DFT results

At the GGA-PBEsol level, a (001)-oriented surface of Hf2Zr3C2N3 (space group I4/mmm) (d_slab = 11.4 Å) shows a density of electronic states g(E) within roughly 0.2 eV on either side of the Fermi level of 0.344 states/eV per atom.
At the HSE level, a (10-10)-oriented surface of Sc2Rh4ZnSn (space group R-3m) (d_slab = 5.1 Å) shows a density of electronic states g(E) within roughly 0.2 eV on either side of the Fermi level of 0.395 states/eV per atom.
According to HISS, a (100) film of Zr3Ta2C5 (about 14 Å thick ({211} on the underlying cubic axes), with Cr for the outermost Ta) has a workfunction of 5.00 eV.
According to HSE, a freestanding sheet of digallium pentatelluride has an E_vac − E_CBM of 3.85 eV.
According to r²SCAN, Ba-site Rb (Rb_Ba) in Ba2Nb5O9 (space group P4/mmm) (sublattice concentration 1/4) has a substitution energy E_sub of 1.87 eV.
According to HSE, a neutral Ni-on-P antisite in BaTiNiP2 (space group I-4m2) (25-atom cell, from the pure elements) (remark: doubtful: it includes the strain energy of another functional's geometry) has an energy of formation of 3.80 eV.
According to MS-PBEl, a (010)-oriented surface of LiSnBr3 (space group P2_1/m) (d_slab = 8.6 Å) (remark: doubtful: it includes the strain energy of another functional's geometry) has a surface energy σ of 0.04 J m⁻².
At the optB88-vdW level, Nb12Ga6BC5 (space group P-31m) (remark: doubtful: it includes the strain energy of another functional's geometry) shows an alloy formation enthalpy from the P63/mmc parent compounds Nb2GaC and Nb2GaB of -6.303 meV/atom.
According to r2SCAN+SOC, a (010)-oriented surface of Hf3NbCN2 (space group Imm2) (d_slab = 9.0 Å) (remark: doubtful: it includes the strain energy of another functional's geometry) has a surface energy σ of 1.60 J m⁻².
At the SevenNet-l3i5 (machine-learned potential) level, Hf2Rh2In (space group P4/mbm) shows a ΔHf of -0.79 eV atom⁻¹.
At the HISS level, a (100)-oriented surface of FrAuI2Cl (space group I4/mmm) (d_slab = 16.2 Å) shows a computed VBM–CBM gap of 1.96 eV.
At the MACE-MPA-0+D3(BJ) (machine-learned potential) level, Zr-site Ce (Ce_Zr) in baddeleyite (zirconia) (sublattice concentration 1/8) shows a substitution energy E_sub of 0.20 eV.